Simulation summary

BaCa2Pb3S6 (C2/m) was studied in r2SCAN, where its calculated bandgap equals 2.03 eV.
Within HSE06, Ta2NbC3 (P4/nmm) is found to have a calculated bandgap of 0.00 eV.
Within GLLB-SC, GaBNAs (P-6m2) ((0001) plane strained biaxially by -2%) is found to have a calculated bandgap of 0.51 eV.
Al4GaN2As3 (R3m) was studied in HSE06, where its calculated bandgap equals 0.00 eV.